Computed values

CsRbZrI6 (F-43m)
functional: HSE03
calculated smallest direct gap: 2.380 eV

ordered W0.5Mo0.5Te2 (P-6m2)
functional: GW (G0W0 from PBEsol)
calculated band gap: 1.01 eV

Sc2V2PtCu (P4/mmm)
functional: r2SCAN meta-GGA
density of states within about 0.2 eV of the Fermi level: 0.834 states/eV per atom

Ta2Ga (P63/mmc)
functional: AM05
remark: doubtful: it includes the strain energy of another functional's geometry
energy of formation: -0.14 eV per atom